DFT results

formula; space group; case; functional; remark; result
KMgSbBr5Cl; P1; -; r²SCAN; doubtful; hole mass (harmonic mean over directions) 3.422 m_e
AsSeCl; P3m1; -; r²SCAN+D3(BJ); -; hole mass (harmonic mean over directions) 0.843 m_e
Mg5STeSe3; Cm; -; TASK; -; hole mass (harmonic mean over directions) 0.707 m_e
NaLiSeO4; I-4; -; r²SCAN; doubtful; hole mass (harmonic mean over directions) 7.914 m_e
CdMgSSe; Cm; -; LDA; -; hole mass (harmonic mean over directions) 0.422 m_e
AsP5; Cm; 2D slab, 1L; rev-vdW-DF2; -; hole mass (harmonic mean over directions) 0.226 m_e
ordered HfS0.5Se1.5; Pmn21; -; optB88-vdW; -; hole mass (harmonic mean over directions) 0.278 m_e
HfSnS3; Pnma; -; PBEsol; -; hole mass (harmonic mean over directions) 0.572 m_e
Ag2CaSrO4; P-1; -; rSCAN; -; hole mass (harmonic mean over directions) 0.749 m_e
PtSrBaO3; C2/m; -; PBEsol; -; "hole mass (harmonic mean over directions) 1.506 m_e; shear modulus (Hill average) 52.01 GPa; Young's modulus (Hill average) 134.2 GPa; Poisson's ratio (Hill average) 0.291; longitudinal speed of sound in a polycrystal 4.669 km/s"
ordered Mg0.25Hg0.75S; P-43m; -; HSE12; -; hole mass (harmonic mean over directions) 0.353 m_e
Cu4C4N4Se3S; R3m; -; HSE06; -; "hole mass (harmonic mean over directions) 0.568 m_e; energy of mixing from CuCNS and CuCNSe in the R3m structure 1.245 meV/atom"
GaInAl2Se2S2; Cm; -; rev-vdW-DF2; -; hole mass (harmonic mean over directions) 0.360 m_e
ordered Ba0.25Sr0.75O2; Immm; -; r²SCAN; -; hole mass (harmonic mean over directions) 2.571 m_e
SrAl2S4; I422; -; MS1; -; hole mass (harmonic mean over directions) 1.445 m_e
SrTeO4; C2/c; -; LDA; doubtful; hole mass (harmonic mean over directions) 2.604 m_e